Task: estimate the LAK result for BaPbRu₂O₆ (space group #156) (remark: doubtful: it includes the strain energy of another functional's geometry).
Answer: mixing energy relative to BaRuO₃ and PbRuO₃ in the P63mc structure 9.079 meV per atom